First-principles data

rhombohedral InZr2NS2 (space group #166) by r2SCAN+rVV10, from the optical spectrum => Drude plasma frequency 4.55 eV
cubic PtGaSi (space group #216), wavelength: 633, thickness: 10 by PBEsol, from the optical spectrum => Drude plasma frequency 7.10 eV
trigonal SbTe2 (space group #164) by r2SCAN+rVV10, from the optical spectrum => Drude plasma frequency 5.02 eV
CaMgCd (space group Pnma) by r2SCAN, from the optical spectrum => Drude plasma frequency 4.44 eV
KPt2Si2 (space group P4/nmm), wavelength: 633, thickness: 10 by r2SCAN, from the optical spectrum => Drude plasma frequency 4.51 eV
tetragonal MgHgCd (space group #99), wavelength: 300, thickness: 10 by PBEsol, from the optical spectrum => Drude plasma frequency 8.43 eV
MgScS2 (space group R-3m) by r2SCAN, from the optical spectrum => Drude plasma frequency 4.00 eV
Cu3AlO2 (space group P-3m1) by r2SCAN, from the optical spectrum => Drude plasma frequency 4.32 eV
AuZnGa (space group F-43m) by r2SCAN, from the optical spectrum => Drude plasma frequency 8.74 eV
cubic Ca3MgHg4 (space group #229) by r2SCAN, from the optical spectrum => Drude plasma frequency 6.60 eV